rhombohedral perovskite AlLaO3, Si_Al-Mg_Al pair / DFT-r2SCAN (remark: a level of Mg_Al–Si_Al may be missing) / binding energy (positive if they attract) (Mg_Al(-1) + Si_Al(+1) → Mg_Al–Si_Al(0)): 0.29 eV
monoclinic ZrO2 in P21/c, Cl on O's site next to Si on Zr's site / DFT-HSE06 (remark: some electrons of Si_Zr(-2) may be the host's own) / binding energy (positive if they attract) (Fermi level at the conduction band's bottom): 0.79 eV
C in Fd-3m, #227, Ge_C-As_C pair / DFT-HSE06 / binding energy (positive if they attract) (As_C(0) + Ge_C(0) → As_C–Ge_C(0)): -1.85 eV
alpha-quartz O2Si in P3221, #154, C_O-Al_Si pair / DFT-HSE06 (remark: Al_Si–C_O(-3) is lower with its parts further apart; Al_Si–C_O(-3) may not be converged) / binding energy (positive if they attract) (Al_Si(-1) + C_O(-2) → Al_Si–C_O(-3)): -2.17 eV